Simulation summary

At the r2SCAN+U level, Fe(TeO₃)F (space group P2₁/c, monoclinic) shows a Fe 3d orbital occupancy per atom of 5.6, a Fe 3d-band center vs. VBM (occupied states) of -5.75 eV, a Te 5s orbital occupancy per atom of 1.4, a Te 5s-band center vs. VBM (occupied states) of -7.67 eV, a Te 5p orbital occupancy per atom of 1.8 and a Te 5p-band center vs. VBM (occupied states) of -4.00 eV. At the r²SCAN level, Ta₄Rh₅As₅ (space group I-4, tetragonal) shows an As 4p orbital occupancy per atom of 3.7 and an As 4p-band center vs. VBM (occupied states) of -3.44 eV.